formula	space group	system	functional	result
WVSe$_2$Te$_2$	P-6m2	-	rev-vdW-DF2	ρ 7.963 g cm⁻³; mean nearest-neighbour distance 2.623 angstrom; a-axis lattice constant 3.439 angstrom; cell length c 13.19 angstrom; mean V-site bond distance (CN = 6) 2.523 angstrom
NbVC	P3m1	-	DFT (PBE)	a-axis lattice constant 3.027 angstrom; cell length c 4.761 angstrom; ρ 6.851 g cm⁻³; mean nearest-neighbour distance 2.095 angstrom
Ru$_3$Ni	P-6m2	-	DFT (PBE)	min. optical phonon freq. at Γ (imag. as negative) 125.4 1/cm
Zr$_2$SnSiO$_8$	Pmmm	at the lattice parameters of Ge$_2$SnSiO$_8$	HSE06 hybrid DFT	calculated E$_g$^dir 3.658 eV